theta-alumina, Si dopant on an Al site paired with a Si dopant on an Al site (SiAl–SiAl), charge +1, spin 1/2, on the Al site with 4 O at a mean 1.77 Å and the Al site with 4 O at a mean 1.77 Å, about Cs symmetry, nucleus: O with 1 Si at 1.67 Å and 2 Al at 1.92 Å, 1.67 Å from the atom with the most spin, mean of 2 alike; HSE06 (remark: this charge is never the stable one); ¹⁷O hyperfine coupling (A_xx + A_yy + A_zz)/3 -70.4 MHz; axial component of the ¹⁷O hyperfine tensor, (A∥ − A_iso)/2 -7.24 MHz; Voronoi spin population of the atom 0.057 electrons; site-projected net spin of s character (PAW sphere) 0.008 electrons; N_p↑ − N_p↓ in the atom's PAW sphere 0.031 electrons
monoclinic zirconia, Cl dopant on an O site paired with a N dopant on an O site (ClO–NO), charge -1, spin 1/2, on the O site with 4 Zr at a mean 2.21 Å and the O site with 3 Zr at a mean 2.09 Å, about C1 symmetry, nucleus: O with 4 Zr at 2.15 to 2.28 Å, 3.75 Å from the atom with the most spin; PBEsol on HSE06 geometries; ¹⁷O hyperfine coupling (A_xx + A_yy + A_zz)/3 0.07 MHz; axial component of the ¹⁷O hyperfine tensor, (A∥ − A_iso)/2 -2.54 MHz; Voronoi spin population of the atom 0.024 electrons